Calculations on the band of the Hf-O stretch of OH bonded to two Hf (mixed with the bend of OH bonded to two Hf; antisymmetric Hf-O stretch of O bonded to four Hf; the lower in wavenumber of 2 such; one mode per cell) at the reacting site before the step O-H* + O-Hf(OH)3* → (O)2Hf(OH)2* + H2O (earlier: HfCl4 binds at O-H and loses Cl as HCl, then H2O replaces the grafted group's Cl with OH, releasing HCl (three times)) on hydroxylated monoclinic HfO2(-111), with 2.3 terminal OH and 2.3 bridging OH per nm² (1.3 nm² cell) with r²SCAN+rVV10 yield an average length of the bonds undergoing the stretching vibration of 2.174 Å and a Cartesian force constant of the bonded pair projected onto the bond axis of 5.4 eV/Å².
Calculations on an In atom (bonded to 5 O; 2.90 Å from the defect) at an O vacancy (charge +2; the missing O was bonded to 2 In and 2 Zn; nearest metals Zn at 2.0 Å, In at 2.4 Å, Zn at 2.6 Å, In at 2.9 Å and Zn at 3.3 Å) in amorphous oxide of In and Zn in the atomic ratio 1:5 with r2SCAN (remark: such values missed their lab check, which had only other elements; a learned potential made the glass) yield a ¹¹⁵In quadrupolar coupling constant C_Q of 209 MHz and an asymmetry ηQ of the quadrupole coupling tensor of 0.47.
Calculations on a C atom (in C2H6N; bonded to 3 H and N; one of 2 alike) of the adsorbed product of the step SiMe3* → SiMe2* + Me* (earlier: SiMe3(NMe2) dissociates at its bond to NMe2) on bare Rh(111) (coverage 1.01 per nm²) with PBEsol ΔSCF on r²SCAN+rVV10 geometries (remark: not checked against measurements; the product may have lower forms) yield a core-level C 1s binding-energy shift (relative to C bonded to 3 H and N in gaseous SiMe3(NMe2), after adding the adsorbate-free surface's work function) of -0.86 eV.
Calculations on the band of the rock of CH2 bonded to two C (mixed with the rock of CH3 bonded to C; one mode per cell) at the reacting site before the step O-Ru(EtCp)* + N2H4 → O-Ru(NHNH2)* + EtCpH (earlier: Ru(EtCp)(dmpd) binds at O-H and loses dmpd as Hdmpd; dmpd = 2,4-dimethylpentadienyl) on OH-terminated α-cristobalite SiO₂(101) with 4.9 single Si-OH groups per nm² (simulation cell of 1.6 nm²) with r²SCAN+rVV10 yield a fraction of the band's vibrational character from the assigned motion of 48 %.
Calculations on an ordered monolayer of the phosphonic acid C6H2F5O3P (R-PO(OH)2 → RPO3H* + ½ H2, R = pentafluorophenyl) on bare Au(111) surface (3.43 molecules per square nanometre, with 2 in the computational cell) with r²SCAN+rVV10 on rev-vdW-DF2 geometries (remark: this kind of calculation missed its lab check; such changes were mostly too negative; without the herringbone reconstruction) yield a Φ_coated − Φ_uncoated of 0.76 eV.
With r²SCAN-D4//ωB97X-D3(BJ), we obtain for the gas-phase dissociative electron attachment e⁻ + PtCl2(tmeda) → PtCl(tmeda)⁻ (rearranged) + Cl (tmeda: tetramethylethylenediamine) (remark: not checked against measurements) a reaction threshold energy from thermochemistry at 0 K of 3.08 eV.
Calculations on an O atom (bonded to 3 Ir of the surface) of the adsorbed product of the step OH* → O* + H* (earlier: OH is adsorbed alone) on bare Ir(111) (coverage 0.98 per nm²) with r²SCAN on r²SCAN+rVV10 geometries (remark: the product may have lower forms) yield an initial-state Bader charge of O (no core hole) of -0.77 e, a q_Bader(O) with the core hole (hole charge included) of -0.62 e and an increase in the adsorbate's Bader electron population with the core hole (an overestimate of the charge transfer) of 0.85.
With B3LYP-D4/C-PCM, we obtain for the second transition state of water attack on the SiGe model cluster Si(GeH₃)(SiH₃)(OH)-GeH₃ in aqueous solution (Si–Ge cleavage pathway) (3 further explicit waters, in pure water, direct path with no adduct; at this point: 2 H transfers) a Si–Ge(leaving group) distance of 4.121 Å and an unsigned wavenumber of the imaginary mode of 1264 cm^-1.
Calculations on the HfSi(210) surface reaction SiClF₂* → SiClF* + F* (Si-terminated slab, cell edges b < c < a) with r²SCAN+rVV10//rev-vdW-DF2 (remark: not checked against measurements) yield a surface reaction energy ΔE, each adsorbate in its own cell of 0.05 eV.
With rev-vdW-DF2, we obtain for an adlayer of iPr-amd on Al/Cu-terminated θ-CuAl2(101) (1.88 nm² cell, iPr-amd: N,N'-diisopropylacetamidinate) (remark: not checked against measurements; the surface itself rearranges; at best metastable in rev-vdW-DF2; may be far too high, as forms that rebuild the surface were set aside) an average formation energy per adsorbate at a coverage of 2.7 nm⁻², relative to gas-phase CH₄, NH₃ and H₂ of 6.68 eV.
Calculations on the band of the Hf-O stretch of OH bonded to Hf and In (mixed with the In-O stretch of OH bonded to Hf and In; one mode per cell) at the reacting site after the step O-HfCl3* + H2O → O-HfCl2(OH)* + HCl (earlier: HfCl4 binds at O-H and loses Cl as HCl) on amorphous InGaZnO₄ with a surface OH density of 6.9 nm⁻² (simulation cell of 1.2 nm²) with r²SCAN+rVV10 (remark: not checked against measurements; one small patch, and a learned potential made the glass; other bonds also changed, which the equation doesn't show; the product may have lower forms; less sure, as it couples to atoms that were held) yield a per-cell infrared absorption intensity for light polarized normal to the surface of 22 km/mol.
Calculations on a surface N atom (bonded to H and Ga, and to Hf of the adsorbate; level with the adsorbate-free surface's top heavy atom) beside the adsorbed product of the step N-H* + Hf(NMe2)4 → N-Hf(NMe2)3* + HNMe2 on NH₂/H-terminated GaN(10-10) (one NH₂ on each top-layer Ga, one H on each top-layer N) (at a coverage of 1.01/nm²) with r²SCAN+rVV10 (remark: the product may have lower forms) yield a N–H bond length of 1.02 Å, a N–Ga bond length of 1.86 Å and a d(N–Hf_ads) of 2.09 Å.
With HSE06, we obtain for yttrium substituting for titanium complexed with aluminum substituting for titanium in anatase TiO₂ (I4₁/amd, #141) (lowest-energy configuration for each charge state) (remark: an unsure charge correction; not checked against measurements) a change in defect formation energy at +1.5% volumetric strain under hydrostatic deformation, charge state -2, Fermi level at the VBM of -246 meV, a formation energy at +2% (001) biaxial strain relative to the unstrained crystal, charge state -2, Fermi level at the valence band maximum of -407 meV and a formation energy at +1% strain under [100] uniaxial stress relative to the unstrained crystal, charge state -2, energetically most favourable orientation, Fermi level at the valence band maximum of -82 meV.
With r²SCAN molecular dynamics, we obtain for the recoil ejection of AlBr from the surface of clean Al(110) + 2.2 Br/nm² (AlBr group with 7 Al–Al bonds to the solid and its Al at 2.31 Å below the outermost atom, launched as a whole with 2.786 eV along the outward normal, 0.90 nm² surface cell, T = 0 K, single trajectory) a maximum atomic displacement in the slab as the AlBr clears the surface of 0.18 Å.
With r²SCAN on HSE06 geometries, we obtain for a copper interstitial complexed with nitrogen substituting for oxygen in sapphire (Al₂O₃) (charge +2, spin 1, about C1 symmetry, nucleus: O with 4 Al at 1.86 to 1.99 Å, 4.59 Å from the atom with the most spin) (remark: in a test radical the isotropic part was over 25% off the all-electron value) an isotropic hyperfine parameter a for ¹⁷O of -4.87 MHz and an axial component of the ¹⁷O hyperfine tensor, (A∥ − A_iso)/2 of -2.12 MHz.
Calculations on the gas-phase dissociative ionization e⁻ + SbH(tBu)2 → Sb(tBu)2⁺ + H + 2 e⁻ with r²SCAN-D4//ωB97X-D3(BJ) (remark: not checked against measurements) yield a reaction threshold energy from thermochemistry at 0 K of 9.76 eV.
Calculations on ZnO (P63mc) with Ti on 6.25% of the Zn sites (2.6×10²¹ cm⁻³) (periodic array of neutral dopants, at the undoped r2SCAN lattice, site symmetry m, no spin-orbit coupling) with LAK on r²SCAN geometries (remark: not checked against measurements; another form is close in energy, and other methods may prefer it) yield an electron–dopant scattering potential (rms matrix element × cell volume) for states 0.60 Å⁻¹ apart and 1.05 eV from the band edge of 18 eV Å³.
Calculations on a 6-atom Mg nanocluster on a single-layer 1T-HfS₂ nanosheet (unreacted adsorbed state) with rev-vdW-DF2 (remark: the same calculation in r2SCAN+rVV10 missed its lab check; the flat form isn't level) yield a relative energy of the upright or heaped isomer with respect to the flat-lying isomer of -0.56 eV.
With HSE06, we obtain for Al on Zr's site next to Hf on Zr's site in monoclinic ZrO2 (P21/c) (charge 0, spin 1/2, about C1 symmetry, nucleus: Al with 6 O at 1.85 to 2.11 Å, part of the defect, 2.11 Å from the atom with the most spin) (remark: a lower, rearranged state exists) a ²⁷Al quadrupolar coupling constant of 6.54 MHz, an asymmetry of the EFG tensor of 0.61, a net unpaired spin inside the atomic Voronoi polyhedron of -0.007 electrons, a s-orbital spin population in the atom's PAW sphere of -0.002 electrons, a p-projected spin magnetization within the atom's PAW sphere of -0.003 electrons and an integrated d spin density inside the atomic PAW sphere of -0.001 electrons.
With PBEsol ΔSCF on r²SCAN geometries, we obtain for an added F atom (bonded to 2 Hf at 2.08 Å with an angle of 142°; 2.7 Å into the monoclinic HfO2(001) from the electrode's outer plane) at F on O's site (2.7 Å into the monoclinic HfO2(001) from the electrode's outer plane) in a stack of Ti₃AlC(001)/m-HfO₂(001)/Ti₃AlC(001) stack (remark: atoms' shifts narrowly missed their lab check; one small model of the interface; atoms move off their sites; the stack's own moments are left out; the oxide's binding energies are probably too high) a Fermi-level-referenced F 1s binding energy (calibrated with one measured line) of 685.99 eV.
Calculations on SiMe3(NMe2) adsorbed on InP(100)-(2×2), ending in P dimers with one H each (molecular adsorbate, areal density 0.72 nm⁻²) with HSE06-D3//r²SCAN+rVV10 (remark: not checked against measurements) yield an adsorption energy (negative if bound) of -0.84 eV.
Calculations on Cr on C's site in C (Fd-3m) (charge 0, spin 1, about Td symmetry, nucleus: Cr with 12 C at 1.78 to 2.57 Å, part of the defect and with the most spin) with HSE06 yield a net unpaired spin inside the atomic Voronoi polyhedron of 1.977 electrons, a s-orbital spin population in the atom's PAW sphere of 0.016 electrons, a p-projected spin magnetization within the atom's PAW sphere of -0.016 electrons and an integrated d spin density inside the atomic PAW sphere of 2.010 electrons.
Calculations on an ordered monolayer of the alcohol C10H5F17O (R-OH → RO* + ½ H2, R = 1H,1H,2H,2H-perfluorodecyl) on bare W(110) surface (2.36 molecules per square nanometre, with 1 in the computational cell) with rev-vdW-DF2 (remark: this kind of calculation missed its lab check) yield a SAM thickness (uncoated surface's top atom to molecules' top atom, H atoms excluded) of 10.4 Å.
Calculations on a Ga atom (with a share of the trapped electrons; neighbours O at 1.84, 1.86 and 1.94 Å; nearest metal In at 2.76 Å; 1.69 Å from the defect) at an O vacancy (charge 0; the missing O was bonded to 2 In, 1 Ga and 1 Zn; nearest metals In at 1.4 Å, Ga at 1.7 Å, In at 2.5 Å, Zn at 2.6 Å and In at 3.5 Å) in amorphous multicomponent oxide with In, Ga and Zn cations in a mole ratio of 10:1:1 with HSE06 on r²SCAN geometries (remark: such values missed their lab check; a learned potential made the glass) yield a NQCC C_Q for Ga-71 of 19.3 MHz and an asymmetry ηQ of the quadrupole coupling tensor of 0.18.
Calculations on a manganese interstitial complexed with a substitutional gold impurity in Si (lowest-energy configuration for each charge state) with r2SCAN yield a lowest eigenvalue of the elastic dipole tensor in charge state +1, with the Fermi level at the VBM (positive for lattice expansion) of 2.7 eV, a middle principal elastic dipole moment at charge +1, Fermi level at VBM (sign convention: positive expands the crystal) of 2.7 eV and a largest principal value of the elastic dipole tensor in charge state +1 with the Fermi level at the VBM (positive for lattice expansion) of 12.3 eV.
With ωB97X-D3(BJ), we obtain for the gas-phase protolysis MoHCp(CO)3 + N2H4 → Mo(NH2NH)Cp(CO)3 + H2 an entropy of reaction at 298 K and 1 bar of -45.4 J/(mol K) and a ZPE contribution to the enthalpy of reaction of -20.4 kJ mol⁻¹.
With HSE06, we obtain for an In vacancy near the interface of pseudomorphic In₀.₅Ga₀.₅As on InP(001) (6.7 Å from the interface 1 plane, in InP, coordinated to 4 P) (remark: one site in one model; one charge is only metastable; the defect moves or rebonds away from this site; not converged with the cell's size; this method missed its lab check) an ET,vert(0→-1) − EV(In₀.₅Ga₀.₅As) of 0.98 eV, a relaxation energy after the vertical transition from charge 0 to -1 of 0.20 eV, an ET,vert(-1→0) − EV(In₀.₅Ga₀.₅As) of 0.56 eV, a relaxation energy after the vertical transition from charge -1 to 0 of 0.22 eV and a configuration-coordinate difference ΔQ between the 0 and -1 charge states of 3.6 amu^½ Å.
With LDA on r²SCAN+rVV10 geometries, we obtain for a free-standing (110) film of 6 cation layers cut from rutile (P42/mnm) SnO2 (2×1 cell, bare, doped with 1 Ti for Sn per 43 Å² cell, dopants in the middle layers) (remark: not checked against measurements) a solution energy (taking up rutile TiO2 and giving off rutile SnO2) of 0.444 eV per Ti and a magnitude of the change in the vacuum-level step ΔE_vac due to doping of 0.11 eV.
Calculations on the reaction NH3(g) + CH3* → NH2* + CH4(g) (exchange with a surface group; the molecule's H atom bonds to the surface group's C atom, and the rest of the molecule stays on the surface) at a surface Ga atom on otherwise bare GaN(10-10) surface with one Al in the nearest same-type top site not bonded to the site (neighbouring N site occupied by H, cell area 1.32 nm²) with transition-state theory on HSE06-D3(BJ)//r²SCAN+rVV10 (remark: not checked against measurements) yield a log10 of the reaction rate per free site in s⁻¹ from the gas at 1 Torr and 700 °C of 4.1, a log10 of the reaction rate per free site in s⁻¹ from the gas at 1 Torr and 900 °C of 3.8, a log10 of the reaction rate per free site in s⁻¹ from the gas at 1 Torr and 1100 °C of 3.6, a log10 of the rate constant in s⁻¹ from the adsorbed state at 700 °C of 5.6, a log10 of the rate constant in s⁻¹ from the adsorbed state at 900 °C of 6.9 and a log10 of the rate constant in s⁻¹ from the adsorbed state at 1100 °C of 7.9.
With HSE06, we obtain for S on O's site next to a vacancy of O in beta-Ga2O3 (C2/m) (charge +1, spin 1/2, on the O site with 3 Ga at a mean 1.91 Å and the O site with 3 Ga at a mean 1.91 Å, about C1 symmetry, nucleus: S with 3 Ga at 2.19 to 2.37 Å, part of the defect, 2.78 Å from the atom with the most spin) (remark: this charge is never the stable one; the isotropic part lacks core polarization) a ³³S principal hyperfine coupling constant of smallest magnitude of 55.1 MHz, an intermediate-magnitude principal value of the ³³S hyperfine tensor of 55.7 MHz and a ³³S principal hyperfine coupling constant of largest magnitude of 73.4 MHz.
Calculations on Y on Ge's site in alpha-quartz GeO2 (P3121) (net spin 1 μB at charge 0 and 0 μB at charge -1) with DD-r²SCAN (remark: the same atoms are lower as another defect; one vibration describes it poorly; such values missed their lab check) yield a Huang–Rhys factor in charge state 0, starting from the geometry of charge state -1 of 77, an effective mode energy in charge state 0, one-dimensional 0/-1 configuration coordinate of 17 meV, a Huang–Rhys factor in charge state -1, starting from the geometry of charge state 0 of 94, an effective mode energy in charge state -1, one-dimensional 0/-1 configuration coordinate of 21 meV, an emission linewidth at 0 K for electron capture by the 0 charge state of 0.47 eV and a free-to-bound emission linewidth at 0 K (hole capture in charge state -1) of 0.46 eV.
Calculations on an N vacancy near the interface of pseudomorphic Al₀.₅Ga₀.₅N on GaN(0001) (in GaN, 3.6 Å from interface 2 (GaN (000-1), N face, against Al₀.₅Ga₀.₅N), 4 Ga neighbours) with HSE06 (remark: one site in one model; shallow levels aren't counted) yield a stable charge state at the VBM of GaN of 3 e and a stable defect charge state at EF = EC of GaN of -1 e.